Calculated properties

PBE0-D3(BJ)//ωB97X-D3(BJ) gives the gas-phase dissociation NbCl5(NHMe2) → NbCl4(NHMe2) + Cl (remark: not checked against measurements) a bond dissociation energy (BDE) at 0 K of 2.88 eV. PBE0-D3(BJ)//ωB97X-D3(BJ) gives the gas-phase dissociation CoCp(CO)(SMe2) → CoCp(SMe2) + CO (remark: not checked against measurements; a ground state's spin is unsure) a bond dissociation energy (BDE) at 0 K of 1.29 eV. PBE0-D3(BJ)//ωB97X-D3(BJ) predicts that the gas-phase dissociation BMe3(SMe2) → BMe2(SMe2) + CH3 (remark: not checked against measurements) has a bond dissociation energy (BDE) at 0 K of 3.59 eV. CCSD(T)//ωB97X-D3(BJ) predicts that the gas-phase dissociation SeMe(OtBu) → SeMe + OtBu (remark: not checked against measurements) has a bond dissociation energy (BDE) at 0 K of 2.39 eV.